Computed values

* SrPtAuIn2 (P4/nmm): r2SCAN meta-GGA electric field gradient (EFG) V_zz at strontium nuclei 1.49 ×10²¹ V/m², η of the EFG at Sr 0.00, Sr quadrupolar coupling constant C_Q (absolute value) 11.0 MHz, frequency of the uppermost Sr NQR line 1.84 MHz